Calculated properties

Compound  Space group  System  Theory  Result
Sn3CuZr5  P63/mcm  pair: Cu Sn  PET-MAD, in a cluster expansion on structures that the potential relaxed and DFT didn't  share of antisites at 1000 K by a learned potential's cluster expansion 0.0 %; ordering energy by a learned potential's cluster expansion 131 meV per atom
LiCo(CO3)2  P-31c  pair: Co Li  PET-OMATPES, in a cluster expansion on structures that the potential relaxed and DFT didn't  share of antisites at 1000 K by a learned potential's cluster expansion 0.0 %; ordering energy by a learned potential's cluster expansion 78 meV per atom
IrNi5Co  Cm  pair: Co Ni  PET-OMATPES, in a cluster expansion on structures that the potential relaxed and DFT didn't  share of antisites at 1000 K by a learned potential's cluster expansion 83.3 %; ordering energy by a learned potential's cluster expansion 1 meV per atom
SnAuY  R3m  pair: Sn Y  PET-MAD, in a cluster expansion on structures that the potential relaxed and DFT didn't  share of antisites at 1000 K by a learned potential's cluster expansion 0.0 %
TlLuTe2  P63/mmc  pair: Lu Tl  PET-MAD, in a cluster expansion on structures that the potential relaxed and DFT didn't  share of antisites at 1000 K by a learned potential's cluster expansion 0.0 %; ordering energy by a learned potential's cluster expansion 178 meV per atom